First-principles data

Crystal; Symmetry; Theory; ħω_p [eV]; Fermi velocity vF (rms) [×10⁵ m/s]; Resistivity–mean free path product (ρλ) [×10⁻¹⁶ Ω m²]; Lowest plasma frequency ωp [eV]; Largest principal value of ωp [eV]; Best-axis ρλ [×10⁻¹⁶ Ω m²]
triclinic W₃Ca₃N₅; P-1, triclinic; r²SCAN; 1.52; 2.55; 58.1; 0.80; 1.94; 38.6
orthorhombic Zn₆PdIr; Pmm2, orthorhombic; r²SCAN; 5.64; 7.49; 12.3; 3.89; 7.27; 7.59
orthorhombic W₃TaB₄; Pmm2, orthorhombic; r²SCAN; 6.33; 7.23; 9.43; 5.87; 6.92; 7.36
monoclinic Ba₆SeS₃Br₂; C2/m, monoclinic; r2SCAN+rVV10; 3.22; 6.33; 30.7; 3.05; 3.36; 28.6